{"formula": "Nb5W2Re2Sn", "sg": "R-3m", "xc": "r2SCAN", "shear modulus [GPa]": 99, "Young's modulus [GPa]": 260}
{"formula": "NaHoF4", "sg": "P4/mmm", "xc": "r2SCAN+rVV10", "shear modulus [GPa]": 42.3, "Young's modulus [GPa]": 109}
{"formula": "Ag2O3", "sg": "Fdd2", "xc": "r2SCAN+rVV10", "shear modulus [GPa]": 39.9, "Young's modulus [GPa]": 106}
{"formula": "Y2ThS4", "sg": "Cmmm", "xc": "r2SCAN", "shear modulus [GPa]": 38, "Young's modulus [GPa]": 96}
{"formula": "Co3Sn2S2", "sg": "R-3m", "xc": "r2SCAN", "shear modulus [GPa]": 63, "Young's modulus [GPa]": 160}
{"formula": "CaAuSi", "sg": "P-6m2", "xc": "r2SCAN", "shear modulus [GPa]": 26, "Young's modulus [GPa]": 68}
{"formula": "CrAlSi2", "sg": "P42/mnm", "xc": "r2SCAN", "shear modulus [GPa]": 78, "Young's modulus [GPa]": 196}
{"formula": "fluorite-type CrH2", "xc": "PBE", "shear modulus [GPa]": 89, "Young's modulus [GPa]": 223}
{"formula": "GdGa", "sg": "Cmcm", "xc": "r2SCAN", "shear modulus [GPa]": 40.6, "Young's modulus [GPa]": 101}
{"formula": "Lu3ZnP3S", "sg": "R3m", "xc": "r2SCAN+rVV10", "shear modulus [GPa]": 56, "Young's modulus [GPa]": 138}
{"formula": "LiPd", "sg": "P-6m2", "xc": "r2SCAN", "shear modulus [GPa]": 36, "Young's modulus [GPa]": 94}
{"formula": "α-LiAlO2", "sg": "R-3m", "xc": "r2SCAN", "shear modulus [GPa]": 115, "Young's modulus [GPa]": 278}
{"formula": "Ba3Ir4In4", "sg": "I-43m", "xc": "r2SCAN", "shear modulus [GPa]": 33, "Young's modulus [GPa]": 88}
{"formula": "NiBe2B2", "sg": "I4/mmm", "xc": "r2SCAN", "shear modulus [GPa]": 92, "Young's modulus [GPa]": 235}
{"formula": "LaZnSn", "sg": "P63/mmc", "xc": "r2SCAN", "shear modulus [GPa]": 45, "Young's modulus [GPa]": 108}
{"formula": "LuMgBC2", "sg": "C2/m", "xc": "r2SCAN", "shear modulus [GPa]": 61, "Young's modulus [GPa]": 156}